{"formula": "α-nitrogen (N)", "case": "under 3 GPa", "experimental value": "N2 (solid, Pa-3) at ambient pressure: density 1.03 g/cm³ (corrected to 0 K); N2 (α, cubic, Pa-3) at ambient pressure: a = 5.67 Å", "xc": "HSE06+D3", "lattice constant a [Å]": 5.036, "volumetric mass density [g/cm^3]": 1.457, "mean nearest-neighbour distance [Å]": 1.100, "shortest N–neighbor distance in the first coordination shell [Å]": 1.100, "maximum first-shell N–neighbour separation r_max [Å]": 1.100, "volumetric strain [%]": -25.10}